DFT results

Mg₇Cu₂Ga₂ [#12] by r2SCAN -> permittivity at 633 nm (ε1) -27, permittivity at 633 nm (ε2) 22
Zr₅AgIn₄ [#123] by r2SCAN -> mean interband ε2 from 800 to 2500 nm 34
OsPS [#14] by r2SCAN -> shear modulus 145 GPa, Young's modulus 353 GPa, Poisson ratio 0.21, density 9.23 g/cm³, hydrostatic bulk modulus 206 GPa, universal anisotropy index 0.38 [measured: density = 9.24 g/cm³ (arsenopyrite type, 298 K, X-ray density)]
AgCuScF₆ [#15] by r²SCAN+U -> site moments (Cu) 0.80 μB
La₃SnC [#221] by r2SCAN -> elastic constant (C11) 136 GPa, elastic constant (C12) 30.2 GPa, elastic constant (C44) 38.4 GPa
Ca₃LaB₂₄ [#65] by r2SCAN -> elastic constant (C11) 461 GPa, elastic constant (C12) 13.5 GPa, elastic constant (C13) 12.5 GPa, elastic constant (C22) 296 GPa, elastic constant (C23) 178 GPa, elastic constant (C33) 297 GPa
SrAuIn₂ [#63] by r2SCAN -> states at the Fermi level per eV per atom of its element (Sr 4d) 0.35, states at the Fermi level per eV per atom of its element (Au 5d) 0.050, states at the Fermi level per eV per atom of its element (In 5s) 0.052, states at the Fermi level per eV per atom of its element (In 5p) 0.30
Ba2Ca3Al3Ge4 [P-62m] by r2SCAN -> interband ε2 (0.5 eV) 12, interband ε2 (0.75 eV) 2.6, interband ε2 (1 eV) 4.6, interband ε2 (1.25 eV) 7.5, interband ε2 (1.5 eV) 12, interband ε2 (2 eV) 10